Computed values

crystal, space group, method, bulk modulus B_0 [GPa]
tetragonal CuAuIn2Se4, "P-42m, no. 111", r²SCAN+rVV10, 36